Calculated properties

At the r²SCAN molecular dynamics level, one impact of a neutral 25 eV Xe atom on initially clean buckled-dimer Si(100)-p(2×2) with 13.5 F atoms added per nm² (incident along the normal, aimed at a point 0.1 Å from the highest Si atom, on a line that passes 1.30 Å from F 0.8 Å above the top and 1.50 Å from F 0.6 Å above the top, slab at 0 K, depths below the host's highest atom, negative above it) (remark: the slab is thin for this impact; one trajectory, not a mean) shows a projectile depth at 1.3 fs of -4.15 angstrom, a projectile depth at 11.6 fs of -3.52 angstrom, a projectile depth at 22.4 fs of -2.88 angstrom, a projectile depth at 33.8 fs of -2.23 angstrom, a projectile depth at 44.3 fs of -1.75 angstrom and a projectile depth at 49.6 fs of -1.57 angstrom. At the r²SCAN molecular dynamics level, one impact of a neutral 25 eV Ar atom on surface-fluorinated monoclinic HfO₂(1̄11) (F areal density 18.3 nm⁻²) (incident at 55° from the normal, on a line that passes 1.61 Å from F 1.2 Å above the top and 1.79 Å from F 0.3 Å above the top, slab at 0 K, depths below the host's highest atom, negative above it) (remark: one trajectory, not a mean) shows a projectile depth at 36.9 fs of -1.83 angstrom, a projectile depth at 43.4 fs of -1.55 angstrom, a projectile depth at 53.5 fs of -1.28 angstrom, a projectile depth at 83.9 fs of -1.51 angstrom, a projectile depth at 113.8 fs of -2.57 angstrom and a projectile depth at 137.8 fs of -3.82 angstrom. According to r²SCAN molecular dynamics, one impact of a neutral 50 eV Ar atom on non-crystalline SiO₂ with F, in reconstructed form (incident along the normal, aimed at a point 0.1 Å from the middle of the widest gap between the top atoms, on a line that passes 1.84 Å from F 0.5 Å below the top and 1.56 Å from O 1.2 Å below the top, slab at 0 K, depths below the host's highest atom, negative above it) (remark: one trajectory, not a mean; a learned potential made the glass) has a projectile depth at 61.8 fs of 4.57 angstrom, a projectile depth at 180.7 fs of 6.55 angstrom and a projectile depth at 335.5 fs of 5.95 angstrom.